At the r²SCAN level, the Mn<sub>2</sub>AlCr<sub>3</sub>Se<sub>8</sub>(10-11) surface (space group R-3m, rhombohedral) shows a surface energy of 0.75 J/m2.
According to r²SCAN, the perovskite lanthanum vanadium trioxide(010) surface (space group Pnma, orthorhombic) (remark: may be polar) has a surface energy of 1.53 J/m2.
At the r²SCAN level, the Ba<sub>3</sub>Nb<sub>2</sub>O<sub>8</sub>(0001) surface (space group R-3, rhombohedral) shows a surface energy of 0.63 J/m2.
At the r²SCAN level, the Tm<sub>4</sub>NiIn(331) surface (space group F-43m, cubic) (spin-paired calculation) shows a surface energy of 1.26 J/m2.
According to r²SCAN, the Ti<sub>4</sub>Al<sub>3</sub>(10-10) surface (space group P6/mmm, hexagonal) has a surface energy of 2.09 J/m2.
At the r²SCAN level, the Ba<sub>3</sub>Lu<sub>2</sub>O<sub>5</sub>Te(001) surface (space group P4/mmm, tetragonal) shows a surface energy of 0.58 J/m2.
According to r²SCAN, the Sc<sub>9</sub>Cd<sub>3</sub>O<sub>2</sub>(10-11) surface (space group P-3m1, trigonal) has a surface energy of 1.30 J/m2.
At the r²SCAN+rVV10 level, the Bi<sub>3</sub>SbSe<sub>6</sub>(201) surface (space group P2<sub>1</sub>/m, monoclinic) shows a surface energy of 0.35 J/m2.
According to r²SCAN, the V<sub>3</sub>Mn<sub>3</sub>Si<sub>2</sub>(10-14) surface (space group R32, rhombohedral) has a surface energy of 2.13 J/m2.
At the r²SCAN level, the orthorhombic silver aluminum oxide(210) surface (remark: may be polar) shows a surface energy of 1.32 J/m2.
According to r²SCAN, the (001) surface of FeCoP (space group Pnma) has a surface energy of 1.98 J/m2.
According to r²SCAN+rVV10, the Ta<sub>8</sub>W(310) surface (space group I4/mmm, tetragonal) has a surface energy of 3.15 J/m2.
At the r²SCAN level, the (11-20) surface of BaTaSe3 (space group P63/mmc) shows a surface energy of 0.28 J/m2.
At the r²SCAN+rVV10 level, the AgCdVO<sub>4</sub>(121) surface (space group Pnma, orthorhombic) shows a surface energy of 0.86 J/m2.
According to r²SCAN, the ScRu<sub>2</sub>Al(112) surface (space group P4/mmm, tetragonal) has a surface energy of 2.17 J/m2.
At the r²SCAN level, the NaAg<sub>2</sub>GaF<sub>6</sub>(001) surface (space group P2<sub>1</sub>/c, monoclinic) shows a surface energy of 0.51 J/m2.
At the r²SCAN level, a (103)-oriented tetragonal NdCu2Ge2 surface (space group #139) shows a surface energy of 1.05 J/m2.
At the r²SCAN level, the Ce<sub>2</sub>Ni<sub>3</sub>ZnSi<sub>4</sub>(001) surface (space group P-4m2, tetragonal) shows a surface energy of 1.59 J/m2.
According to r²SCAN, the alpha-magnesium sulphate(011) surface has a surface energy of 0.62 J/m2.
At the r²SCAN+rVV10 level, the (100) surface of Cu2ZnSiSe2S2 (space group C2) shows a surface energy of 0.79 J/m2.
According to r²SCAN, the (111) surface of LaRh3P (space group P4mm) has a surface energy of 1.48 J/m2.
At the PBEsol level, the (20-1) surface of Sr2ZnAl3 (space group Cm) shows a surface energy of 0.65 J/m2.
According to r²SCAN, the In<sub>2</sub>AlN<sub>3</sub>(010) surface (space group Cm, monoclinic) has a surface energy of 1.52 J/m2.
At the r²SCAN+rVV10 level, the (0001) surface of Ho2CCl2 (space group R-3m) shows a surface energy of 0.12 J/m2.
According to r²SCAN, the La<sub>2</sub>Cu<sub>2</sub>Al(011) surface (space group Immm, orthorhombic) has a surface energy of 0.88 J/m2.
According to r²SCAN, the Ti<sub>2</sub>ZnN(10-10) surface (space group P6<sub>3</sub>/mmc, hexagonal) has a surface energy of 1.77 J/m2.
According to r²SCAN, the betaII-trilithium vanadate(110) surface has a surface energy of 0.54 J/m2.
At the r²SCAN level, the MnP-type zirconium monotelluride(101) surface shows a surface energy of 0.72 J/m2.
At the r²SCAN level, the HoFeCo(013) surface (space group Imma, orthorhombic) shows a surface energy of 1.73 J/m2.
According to r²SCAN, the La<sub>3</sub>Al<sub>2</sub>O<sub>7</sub>(001) surface (space group I4/mmm, tetragonal) has a surface energy of 0.94 J/m2.
According to r²SCAN, the AcHg<sub>2</sub>O(013) surface (space group P2<sub>1</sub>/m, monoclinic) has a surface energy of 0.61 J/m2.
According to r²SCAN, the Zr<sub>3</sub>CdO(211) surface (space group Pm-3m, cubic) has a surface energy of 1.58 J/m2.